First-principles data

r²SCAN predicts that the (110) surface of tetragonal Sr3YZn4 [P4/mmm, no. 123] (10.6 Å thick film) has a work function Φ of 2.92 eV.